DFT results

tetragonal rubidium silver bismuth fluoride RbAg7Bi8F32 (space group P4/mmm) was studied in r2SCAN0, where its theoretical electronic band gap equals 4.94 eV.
Within HSE, RbTaTeO6 (space group P4122) is found to have a theoretical electronic band gap of 3.89 eV.
Within GGA-PBEsol, rhombohedral Co-Rh-Pd compound CoRh4Pd2 (space group R-3m) is found to have a theoretical electronic band gap of 0.00 eV.
GeOsS (space group Pmn21) was studied in HSE, where its theoretical electronic band gap equals 1.53 eV.